Computed values

hydrogenated amorphous silicon carbonitride (SiCN:H) with 39% H (modelled as Si36N22C28H54), reaction Si-C + HF → Si-F + H-C of one molecule with one Si-C bond, at one 1.87 Å bond picked for a low transition state, with the attacked Si bonded to 4 C, and the leaving C to 1 H and 3 Si at angles of 85°, 104° and 123° to the bond by transition-state theory on r²SCAN+rVV10 (remark: not checked against measurements; the glass is a bond-switching model; no tunnelling or back reaction) → common logarithm of the preexponential factor A in s⁻¹ (T = 25 °C, zero-point contribution included) 14.5, log10 of the rate constant in s⁻¹ from the pre-reaction complex at 400 °C 5.0, log10 of the reaction rate per bond in s⁻¹ at 400 °C, in equilibrium with the gas at 1 bar 2.3, common logarithm of the preexponential factor A in s⁻¹ (T = 400 °C, zero-point contribution included) 13.4, log10 of the rate constant in s⁻¹ from the pre-reaction complex at 900 °C 8.3, log10 of the reaction rate per bond in s⁻¹ at 900 °C, in equilibrium with the gas at 1 bar 3.9